Calculated properties

At the DFT-r2SCAN level, Mn2HfWO8 in Cmmm (remark: not the ground state) shows a m$_h$* (harmonic average over directions) of 0.677 m0 and a largest on-site spin moment of 3.463 μB.

According to r2SCAN+rVV10, monoclinic ZrTeS$_4$ in #10 has a m$_h$* (harmonic average over directions) of 0.214 m0.

According to DFT-r2SCAN, BiSbSi2O7 in C2 has a m$_h$* (harmonic average over directions) of 1.083 m0.

At the DFT-HSE06 level, rhombohedral caesium hexafluorobromate in #166 (remark: doubtful) shows a m$_h$* (harmonic average over directions) of 3.725 m0.

At the DFT-r2SCAN level, triclinic CaTiPbO$_5$ in #2 shows a m$_h$* (harmonic average over directions) of 2.051 m0.

According to DFT-r2SCAN, rhombohedral CsKIn$_2$F$_6$ in #146 has a m$_h$* (harmonic average over directions) of 1.852 m0, a Voigt–Reuss–Hill shear modulus of 8.73 GPa, an isotropic Young's modulus in the Voigt–Reuss–Hill (VRH) scheme of 24.19 GPa, a formation energy referenced to the R$\bar{3}$ phases of KInF$_3$ and CsInF$_3$ of 10.10 meV atom⁻¹, a Poisson's ratio ν$_H$ in the Hill approximation of 0.385 and a longitudinal wave speed c$_L$ in a polycrystal of 3.278 km s⁻¹.

At the DFT-r2SCAN level, monoclinic Ga$_4$P$_2$SbAs in #6 shows a m$_h$* (harmonic average over directions) of 0.184 m0, a Voigt–Reuss–Hill shear modulus of 46.87 GPa, an isotropic Young's modulus in the Voigt–Reuss–Hill (VRH) scheme of 115.8 GPa, a formation energy referenced to the Pmc21 phases of Ga$_2$PSb and Ga$_2$PAs of 15.79 meV atom⁻¹, a Poisson's ratio ν$_H$ in the Hill approximation of 0.235 and a H$_V$ (empirical estimate) of 7.077 GPa.

According to DFT (LDA), a 2D form of alpha-zirconium diiodide (layer count 2) has a m$_h$* (harmonic average over directions) of 0.824 m0.

At the rVV10 level, a 2D form of hexagonal molybdenum ditelluride in #187 (layer count 4) shows a m$_h$* (harmonic average over directions) of 0.707 m0.

At the MVS level, thortveitite-type cadmium pyrovanadate shows a m$_h$* (harmonic average over directions) of 2.126 m0.

According to mBJ, LaInZnTe3 in P21/m has a m$_h$* (harmonic average over directions) of 0.600 m0.

At the DFT-r2SCAN level, tetragonal BeTl$_2$SiTe$_4$ in #121 shows a m$_h$* (harmonic average over directions) of 0.537 m0.

According to DFT-PBEsol, In2SeS in P2/m has a m$_h$* (harmonic average over directions) of 0.288 m0, a Voigt–Reuss–Hill shear modulus of 19.81 GPa, an isotropic Young's modulus in the Voigt–Reuss–Hill (VRH) scheme of 49.41 GPa, a Poisson's ratio ν$_H$ in the Hill approximation of 0.247 and a longitudinal wave speed c$_L$ in a polycrystal of 3.187 km s⁻¹.

According to PBEsol+D3(BJ), rhombohedral Lu$_3$TeSe$_2$H$_3$ in #155 has a m$_h$* (harmonic average over directions) of 0.138 m0 and a formation energy referenced to the P$\bar{6}$m2 phases of LuTeH and LuSeH of 26.18 meV atom⁻¹.

According to DFT-HSE06, rhombohedral SnSiS$_3$ in #161 has a m$_h$* (harmonic average over directions) of 0.378 m0.

At the DFT-r2SCAN level, orthorhombic Cd$_2$Hg$_3$S$_3$Se$_2$ in #44 (remark: doubtful: the gap is so narrow that the bands may be inverted) shows a m$_h$* (harmonic average over directions) of 0.083 m0.